Computed values

crystal & space group & theory & result & measured \\
\hline
UAl2 & Fd-3m & r2SCAN & theoretical density 8.20 g/cm³; decomposition energy ΔE$_{d}$ (compound minus competing phases) 9 meV/atom; cohesive energy 4.49 eV per atom; electronic DOS g(E$_{F}$) 0.87 per eV per atom & density 8.28 g/cm³ (MgCu2 type, X-ray diffraction) \\
CaAlSnH & P3m1 & r2SCAN+rVV10 & theoretical density 3.80 g/cm³; cohesive energy 3.40 eV per atom & - \\
Zr$_{3}$Mo$_{7}$S$_{18}$ & Cm & r2SCAN & theoretical density 4.73 g/cm³; decomposition energy ΔE$_{d}$ (compound minus competing phases) 52 meV/atom; cohesive energy 5.07 eV per atom & - \\
NdRhSn$_{3}$ & I4mm & r2SCAN & theoretical density 8.10 g/cm³; decomposition energy ΔE$_{d}$ (compound minus competing phases) 67 meV/atom; electronic DOS g(E$_{F}$) 0.32 per eV per atom & - \\
Pb$_{2}$TeO$_{5}$ & C2/c & r2SCAN & theoretical density 8.70 g/cm³; decomposition energy ΔE$_{d}$ (compound minus competing phases) -29 meV/atom; cohesive energy 4.02 eV per atom & density 8.806 g/cm³ (ottoite, calculated from X-ray cell) \\
2H-AlN & - & r2SCAN+rVV10 & theoretical density 3.28 g/cm³; decomposition energy ΔE$_{d}$ (compound minus competing phases) -1655 meV/atom; cohesive energy 5.95 eV per atom & density 3.3 g/cm³ (wurtzite, 298 K), cohesive energy 5.76 eV per atom (heats of formation) \\
Ba$_{3}$Y$_{2}$O$_{5}$Se & Pmm2 & r2SCAN & theoretical density 5.55 g/cm³; decomposition energy ΔE$_{d}$ (compound minus competing phases) 24 meV/atom; cohesive energy 6.02 eV per atom & - \\
FeCoNi$_{2}$P$_{2}$ & P2$_{1}$/m & r2SCAN & theoretical density 7.51 g/cm³; cohesive energy 4.67 eV per atom; electronic DOS g(E$_{F}$) 0.372 per eV per atom & - \\
RuPtAl$_{2}$ & P4/mmm & r2SCAN & theoretical density 10.68 g/cm³; decomposition energy ΔE$_{d}$ (compound minus competing phases) -22 meV/atom; cohesive energy 5.80 eV per atom; electronic DOS g(E$_{F}$) 0.14 per eV per atom & - \\
Chevrel-phase TlMo$_{6}$Se$_{8}$ & - & r2SCAN & theoretical density 7.02 g/cm³; decomposition energy ΔE$_{d}$ (compound minus competing phases) 44 meV/atom; cohesive energy 4.34 eV per atom; electronic DOS g(E$_{F}$) 0.59 per eV per atom & - \\
LiGdO2 & P21/m & r2SCAN & theoretical density 5.85 g/cm³; cohesive energy 5.83 eV per atom & - \\
NdNi₂As₂ & I4/mmm, #139 & r2SCAN & theoretical density 8.21 g/cm³; decomposition energy ΔE$_{d}$ (compound minus competing phases) 23 meV/atom; electronic DOS g(E$_{F}$) 0.37 per eV per atom & - \\
Ba2TaMo3P4 & P42/mcm & PBE & theoretical density 6.77 g/cm³; decomposition energy ΔE$_{d}$ (compound minus competing phases) 53 meV/atom; cohesive energy 5.20 eV per atom; electronic DOS g(E$_{F}$) 0.54 per eV per atom & - \\
HfPdAs & P$\bar{6}$2m & r2SCAN & theoretical density 11.73 g/cm³; decomposition energy ΔE$_{d}$ (compound minus competing phases) 111 meV/atom; cohesive energy 5.27 eV per atom; electronic DOS g(E$_{F}$) 0.55 per eV per atom & - \\
LaSn & Cmcm & PBE & theoretical density 6.61 g/cm³; decomposition energy ΔE$_{d}$ (compound minus competing phases) -27 meV/atom; cohesive energy 4.51 eV per atom; electronic DOS g(E$_{F}$) 0.81 per eV per atom & - \\
BaPt$_{3}$Al$_{4}$ & P4/mmm & r2SCAN & theoretical density 8.70 g/cm³; decomposition energy ΔE$_{d}$ (compound minus competing phases) 40 meV/atom; cohesive energy 5.16 eV per atom; electronic DOS g(E$_{F}$) 0.41 per eV per atom & - \\